Simulation summary

- HfMn$_{4}$P$_{2}$ (space group P4$_{2}$/mnm, no. 136): PET-OMat-S (machine-learned potential) elastic constant C44 128.4 GPa, Poisson's ratio (Hill average) 0.269, longitudinal speed of sound in a polycrystal 6.090 km/s, transverse speed of sound in a polycrystal 3.426 km/s, elastic Debye temperature 491.7 K
- Mg$_{2}$CdSe$_{3}$(010) surface (space group Cc, no. 9), 12.7 Å thick film: PBEsol electron affinity 4.07 eV
- CsBeBr3 (space group R3m), Cl substituting for Br, 1 in 27: SOGGA11 (remark: doubtful: it includes the strain energy of another functional's geometry) substitution energy -0.43 eV
- Ba$_{3}$NiO$_{4}$ (space group R-3c, no. 167), Lu replacing Ba (LuBa), 1 out of 12: r2SCAN+rVV10 substitution energy -1.10 eV
- Hf$_{5}$TiCN$_{5}$ (space group Pm, no. 6), neutral C antisite on the N site (CN) (site 4 of 5), 24-atom supercell: r²SCAN mean outward shift of the defect site's first shell of neighbours -0.028 Å, largest shift of a host atom 0.061 Å
- ordered Hg$_{0.4}$Zn$_{0.6}$S$_{0.8}$Se$_{0.2}$(010) surface (space group Cm, no. 8), 3.9 Å thick film: r2SCAN+D4 electron affinity 3.76 eV
- U$_{3}$FePt$_{2}$Ga$_{3}$ (space group P-6, no. 174): SOGGA (remark: doubtful) density of states within about 0.4 eV of the Fermi level 1.513 states/eV per atom, spin polarisation near the Fermi level 53.46 %, largest spin moment on one atom 1.528 μB
- Nb2CrMn3Ru6 (space group C2/m): SevenNet-l3i5 (machine-learned potential) volume 14.4 Å³ per atom
- Ni4AuAl3 (space group P4/mmm), Zn substituting for Al (site 1 of 3), 1 in 12: r2SCAN+SOC substitution energy 0.88 eV
- Sr$_{2}$AlO$_{3}$H (space group I4mm, no. 107): DD-RSH-CAM calculated widest gap near the Fermi level 6.906 eV, calculated gap between filled and empty levels 6.906 eV
- Ga$_{7}$P$_{3}$As$_{2}$Sb$_{2}$ (space group Cm, no. 8): r2SCAN+SOC calculated widest gap near the Fermi level 0.839 eV, calculated gap between filled and empty levels 0.839 eV
- MoCrC (space group P3m1, no. 156): PET-OMat-S (machine-learned potential) formation energy -0.10 eV per atom
- La$_{2}$Pt$_{3}$NiIn$_{2}$ (space group P3m1, no. 156), neutral In antisite on the Ni site (InNi), 32-atom simulation cell, with respect to the elemental phases: PET-OMat-S (machine-learned potential) formation energy 0.10 eV
- KLiMgO2 (space group C2/m), neutral Mg vacancy, 30-atom cell: SCAN net spin moment of the cell 2 μB, largest spin moment on one atom 0.585 μB
- Pd$_{5}$Se$_{8}$ (space group I-4m2, no. 119), neutral Se monovacancy (VSe) (3-fold site), palladium-rich, 26 atoms/cell: HSE06 (remark: doubtful: it includes the strain energy of another functional's geometry) formation energy 0.14 eV
- Pd$_{2}$CoNi$_{3}$Sn$_{8}$ (space group P1, no. 1): r²SCAN volume 18.7 Å³ per atom
- ordered Cs$_{0.5}$Rb$_{0.5}$VN$_{2}$ (space group F-43m, no. 216): r²SCAN volume 17.8 Å³ per atom
- BaVAsO$_{6}$ (space group P312, no. 149): WC hole mass (harmonic mean over directions) 1.853 m_e
- PdCu2 (space group I4/mmm), (001) surface, 17.8 Å film: LDA work function 4.79 eV
- Fe$_{6}$AlSi$_{5}$(001) surface (space group Immm, no. 71), 5.8 Å thick film: PBEsol density of states within about 0.2 eV of the Fermi level 0.974 states/eV per atom, spin polarisation near the Fermi level -23.70 %, largest spin moment on one atom 0.890 μB
- SrCuMnSe$_{3}$ (space group Cmcm, no. 63), neutral Mn monovacancy (VMn), 36-atom simulation cell, with respect to the elemental phases: PET-OMat-S (machine-learned potential) formation energy 1.27 eV
- TiPdAl(10-10) surface (space group P6$_{3}$/mmc, no. 194), 7.7 Å thick film: HSE06 calculated band gap 0.00 eV
- FePd3 (space group P63/mmc): r²SCAN density of states within about 0.4 eV of the Fermi level 0.652 states/eV per atom, spin polarisation near the Fermi level -40.09 %, largest spin moment on one atom 3.568 μB; vs experiment: FePd3 (Cu3Au type, Pm-3m): ordered moment 2.7 μB (for Fe)
- ordered CdSe$_{0.5}$Te$_{0.5}$(100) surface (space group Pmn2$_{1}$, no. 31), 4.5 Å thick film: SevenNet-0 (machine-learned potential) surface energy 0.15 J/m²
- NaHClBr (space group Cm, no. 8): PBEsol formation energy -1.12 eV per atom
- SrMgPd$_{5}$P$_{2}$ (space group P4/mmm, no. 123): r2SCAN-L density of states within about 0.4 eV of the Fermi level 0.334 states/eV per atom
- Ti$_{3}$CrN$_{4}$ (space group Cmmm, no. 65): MS0 density of states within about 0.4 eV of the Fermi level 0.407 states/eV per atom, spin polarisation near the Fermi level -8.97 %, largest spin moment on one atom 2.421 μB
- MnZn2O3 (space group Cc), neutral Zn vacancy (site 2 of 2), 36-atom cell, from the pure elements: HSE06 (remark: doubtful: it includes the strain energy of another functional's geometry) formation energy 4.28 eV
- Ti$_{10}$Ga$_{6}$C (space group P-31m, no. 162): SevenNet-l3i5 (machine-learned potential) shear modulus (Hill average) 50.14 GPa, Young's modulus (Hill average) 130.3 GPa, elastic constant C11 201.0 GPa, elastic constant C12 91.95 GPa, elastic constant C13 69.29 GPa, elastic constant C33 137.7 GPa
- TaIrSi (space group Pnma, no. 62), Mo replacing Ta (MoTa), 1 out of 8: r²SCAN substitution energy 0.99 eV
- Ga$_{2}$Al$_{2}$NP$_{3}$(010) surface (space group Cm, no. 8), 7.3 Å thick film: TASK ionization energy 5.80 eV
- NbTi$_{2}$SnS$_{8}$ (space group C2, no. 5), In replacing Ti (InTi) (site 1 of 2), 1 out of 8: r2SCAN+D3(BJ) density of states within about 0.4 eV of the Fermi level 0.259 states/eV per atom